Q: What does HSE06 give for Al3In4P6Sb in Cm (+1.5% shear strain between [001] and [010]) (remark: without LO-TO splitting)?
A: The highest optical phonon frequency at Γ is 435 cm^-1.